B-Nb2O5 [C2/c], Fe on Nb's site; HSE06 hybrid DFT (remark: this charge state isn't settled); distance from the Fe atom to its nearest neighbour, O (charge +7) 1.79 Å; displacement of the Fe atom from the lattice site (charge +7) 1.37 Å; distance from the Fe atom to its nearest neighbour, O (charge +5) 1.80 Å; displacement of the Fe atom from the lattice site (charge +5) 1.02 Å; distance from the Fe atom to its nearest neighbour, O (charge -2) 1.88 Å; displacement of the Fe atom from the lattice site (charge -2) 0.06 Å